Simulation summary

- cristobalite-type germania [P4_12_12], biaxial ε∥ = +1%, (110) plane: PBEsol energy relative to the unstrained structure 0.379 meV atom⁻¹, mean in-plane stress σ∥ (positive = tensile) 0.410 GPa